DFT results

PBE+D3(BJ) run on RbKO8Br2 (R3m, rhombohedral) (remark: doubtful) finished: hole mass (harmonic mean over directions) = 2.777 m_e
PBEsol run on InGaAl2O6 (Cm) finished: hole mass (harmonic mean over directions) = 3.550 m_e
r2SCAN run on Ba3ZrTi2O9 (P4/mmm, tetragonal), shear strain of +1.5% between the [100] and [001] directions (remark: doubtful) finished: hole mass (harmonic mean over directions) = 1.331 m_e
PBE run on MgZnO2 (R-3m, rhombohedral), biaxially strained by +2% in the (0001) plane, cell otherwise fixed (remark: doubtful) finished: hole mass (harmonic mean over directions) = 1.152 m_e
LDA run on Al3PAs2 (Imm2, orthorhombic), under uniaxial strain of +2% in the [010] direction, other dimensions fixed finished: hole mass (harmonic mean over directions) = 0.266 m_e, energy relative to the unstrained cell = 3.849 meV/atom, uniaxial stress, positive in tension = 2.821 GPa
PBE run on LiBaB3S6 (Cc, monoclinic), biaxially strained by +3% in the (001) plane, cell otherwise fixed (remark: doubtful) finished: hole mass (harmonic mean over directions) = 1.735 m_e
PBEsol run on ZnSiCS (P3m1) finished: hole mass (harmonic mean over directions) = 0.553 m_e, shear modulus (Hill average) = 85.33 GPa, Young's modulus (Hill average) = 211.9 GPa, elastic constant C11 = 259.2 GPa, elastic constant C12 = 74.14 GPa
GFN1-xTB (tight binding) run on NaAg4Br5 (C2/m, monoclinic), biaxially strained by +2.4% in the (001) plane, cell otherwise fixed (remark: doubtful) finished: hole mass (harmonic mean over directions) = 1.109 m_e
PBE run on Zn2SSe (Cm, monoclinic) finished: hole mass (harmonic mean over directions) = 0.366 m_e
LDA run on Zn4S3Se (Pm, monoclinic) finished: hole mass (harmonic mean over directions) = 0.351 m_e
WC run on GeSi3O8 (C2, monoclinic), biaxially strained by +1.6% in the (001) plane, cell otherwise fixed finished: hole mass (harmonic mean over directions) = 2.299 m_e
RPBE run on Sc3LaO6 (R3) (remark: doubtful) finished: hole mass (harmonic mean over directions) = 2.362 m_e